{"formula": "C2H6Zn", "sg": "P2_1/c", "case": "under an applied pressure of 4 GPa", "xc": "r2SCAN+rVV10", "electron band mass [m_0]": 0.86}